Computed values

| Crystal | Space group | Case | Functional | Remark | Result |
|---|---|---|---|---|---|
| alpha-quartz SiO2 | P3221 | Al on Si's site next to C on Si's site, charge +1, spin 1, about C1 symmetry, nucleus: Al with 4 O at 1.68 to 1.81 Å, part of the defect, 3.56 Å from the atom with the most spin | PBEsol on HSE06 geometries | - | quadrupole coupling eQVzz/h of ²⁷Al -10.9 MHz; net spin on the atom (in its Voronoi cell) -0.008 electrons |
| initially bare Cu(111), after adding 9.1 Cl per nm² | - | one impact of a neutral 50 eV Ar atom, incident along the normal, aimed at a point 0.1 Å from the middle of the widest gap between the top atoms, on a line that passes 0.09 Å from Cu 0.5 Å below the top and 1.39 Å from Cu 2.5 Å below the top, slab at 0 K, depths below the host's highest atom, negative above it | r²SCAN molecular dynamics | the pseudopotentials make the closest collision's repulsion too high; one trajectory, not a mean | gain in potential energy (at 140 fs) 23.23 eV |
| SnO2 (P42/mnm) heavily doped with Bi to 1.1×10²¹ cm⁻³ (4.17% substitution of Sn) | - | periodic array of neutral dopants, at the undoped r2SCAN lattice, no spin-orbit coupling | TASK on r²SCAN geometries | not checked against measurements; its carriers are neither clearly free nor bound | band velocity relative to the undoped band's (corrected for the array's band folding, conduction band, at the level that one electron per dopant would reach) 0.93; spectral weight kept by the unfolded band (conduction band, at the level that one electron per dopant would reach) 82 %; share of the band on Bi (conduction band, at the level that one electron per dopant would reach) 2.2 %; share of the band on the replaced atom before doping (conduction band, at the level that one electron per dopant would reach) 2.3 % |
| second transition state in the aqueous cleavage of the Si-N bond of SiH2(NH2)-NHSiH3 (a cluster model of hydrogen-rich nitride or polysilazane) by water (helped by H3PO4) | - | 3 further explicit waters, etchant at 1 mol/L, associative path; at this point: 2 H transfers | B3LYP-D4/C-PCM | - | Si-N distance (bond to the leaving group) 1.803 Å; magnitude of the imaginary frequency 881 cm-1 |